Formula	Symmetry	System	Method	Surface energy γ [J/m2]
GaSI7	Pc	(111) surface	r2SCAN meta-GGA	0.06
Be2NaPt2(001) surface	I4/mmm, no. 139	-	DFT-LDA	0.63
Cu2In3Sn(113) surface	Fmm2, no. 42	-	r2SCAN meta-GGA	0.63
CuAu-ordered AsGa2Sb(210) surface	P-4m2, no. 115	-	r2SCAN+rVV10	0.82
AlFe2MgN4(123) surface	I-4, no. 82	-	r2SCAN meta-GGA	1.78
Ga11MgNb3O24(10-1) surface	Cm, no. 8	-	r2SCAN meta-GGA	0.99
Cd3STe2(110) surface	Cmc21, no. 36	-	r2SCAN meta-GGA	0.28
Al3Ge3Y(10-11) surface	R-3, no. 148	-	r2SCAN meta-GGA	0.84